DFT results

According to DFT (PBE), Sr2PbMnO6 (space group P-3m1, trigonal) (remark: not the ground state) has a largest on-site spin moment of 2.821 μ_B.
At the DFT (PBE) level, LiMn2N2F2 (space group Cm) (+1% biaxial strain in the (001) plane, other dimensions held) (remark: not the ground state) shows a largest on-site spin moment of 3.766 μ_B, a strain energy E_s of 1.112 meV/atom and a mean in-plane normal stress in the tension-positive convention of 2.009 GPa.